First-principles data

PBE0-D3(BJ)//ωB97X-D3(BJ) run on gas-phase ion-pair formation e⁻ + SnH2Ph → SnHPh⁺ + H⁻ + e⁻ (remark: not checked against measurements) finished: reaction threshold energy from thermochemistry at 0 K = 9.05 eV
B2GP-PLYP-D3(BJ)//ωB97X-D3(BJ) run on electron ionization of gaseous Ir(CO)3(NO) with neutral loss of Ir(CO)2(NO) to leave CO⁺ and 2 free electrons (remark: not checked against measurements) finished: reaction threshold energy from thermochemistry at 0 K = 15.77 eV
B2GP-PLYP-D3(BJ)//ωB97X-D3(BJ) run on electron ionization of gaseous AlH3(PH3) with neutral loss of AlH3 to leave PH3⁺ and 2 free electrons (remark: not checked against measurements) finished: reaction threshold energy from thermochemistry at 0 K = 10.27 eV
B2GP-PLYP-D3(BJ)//ωB97X-D3(BJ) run on gas-phase dissociative ionization e⁻ + HfCl3(OPh) → HfCl3⁺ + OPh + 2 e⁻ (remark: not checked against measurements; spin-contaminated) finished: reaction threshold energy from thermochemistry at 0 K = 12.64 eV
r2SCAN-D4//ωB97X-D3(BJ) run on dissociative electron capture by gaseous CuCl(N2) to give Cu(N2) + Cl⁻ (remark: not checked against measurements; a ligand is only loosely held, with no true bond) finished: reaction threshold energy from thermochemistry at 0 K = 1.63 eV
PBE0-D3(BJ)//ωB97X-D3(BJ) run on dissociative electron capture by gaseous IrHF3 to give IrHF2 + F⁻ (remark: not checked against measurements) finished: reaction threshold energy from thermochemistry at 0 K = -0.42 eV
PBE0-D3(BJ)//ωB97X-D3(BJ) run on electron-impact ion-pair formation from gas-phase COBr giving CBr⁺ and O⁻ (remark: not checked against measurements) finished: reaction threshold energy from thermochemistry at 0 K = 15.13 eV
PBE0-D3(BJ)//ωB97X-D3(BJ) run on gas-phase ion-pair formation e⁻ + SiH3(tBu) → SiH2(tBu)⁺ + H⁻ + e⁻ (remark: not checked against measurements) finished: reaction threshold energy from thermochemistry at 0 K = 10.02 eV
PBE0-D3(BJ)//ωB97X-D3(BJ) run on dissociative electron attachment to gas-phase W(CO)4(N2) producing W(CO)4⁻ and N2 (remark: not checked against measurements) finished: reaction threshold energy from thermochemistry at 0 K = -0.93 eV
PBE0-D3(BJ)//ωB97X-D3(BJ) run on the gas-phase dissociative ionization e⁻ + IrCl3(OH) → IrCl3⁺ + OH + 2 e⁻ (remark: not checked against measurements; a ground state's spin is unsure) finished: reaction threshold energy from thermochemistry at 0 K = 11.91 eV
r2SCAN-D4//ωB97X-D3(BJ) run on gas-phase ion-pair formation e⁻ + HfCp2H → HfCpH⁺ + Cp⁻ + e⁻ (remark: not checked against measurements) finished: reaction threshold energy from thermochemistry at 0 K = 9.26 eV
ωB97M-V//ωB97X-D3(BJ) run on the gas-phase dissociative ionization e⁻ + SnFBr3 → SnFBr2 + Br⁺ + 2 e⁻ (remark: not checked against measurements) finished: reaction threshold energy from thermochemistry at 0 K = 14.62 eV
B2GP-PLYP-D3(BJ)//ωB97X-D3(BJ) run on the gas-phase dissociative ionization e⁻ + W(CF3)F5 → W(CF3)F4 + F⁺ + 2 e⁻ (remark: not checked against measurements) finished: reaction threshold energy from thermochemistry at 0 K = 21.78 eV
CCSD(T)//ωB97X-D3(BJ) run on ionizing electron collision that splits a free CoBr molecule to give Br + Co⁺ + 2e (remark: not checked against measurements; includes a large, rough spin-orbit shift) finished: reaction threshold energy from thermochemistry at 0 K = 10.90 eV
PBE0-D3(BJ)//ωB97X-D3(BJ) run on the gas-phase dissociative ionization e⁻ + In(allyl)Me → InMe⁺ + allyl + 2 e⁻ (remark: not checked against measurements) finished: reaction threshold energy from thermochemistry at 0 K = 7.83 eV
r2SCAN-D4//ωB97X-D3(BJ) run on gas-phase dissociative ionization e⁻ + SiH3(CH2Ph) → SiH3 + CH2Ph⁺ + 2 e⁻ (remark: not checked against measurements) finished: reaction threshold energy from thermochemistry at 0 K = 10.20 eV